We ran r²SCAN+rVV10 on a surface O atom (bonded to Si, and to In of the adsorbate; 0.3 Å below the adsorbate-free surface's top heavy atom) beside the adsorbed product of the step O-InMe2* + H2O → O-InMe(OH)* + CH4 (earlier: InMe3 binds at O-H and loses Me as CH4) on silanol-terminated SiO₂ (α-cristobalite, (101) face) with 4.9 single ≡Si–OH sites per nm² (adsorbate coverage of 0.61 per nm²) (remark: the product may have lower forms) and found that its length of the O–Si bond is 1.58 Å and its bond length between surface O and adsorbate In is 2.01 Å.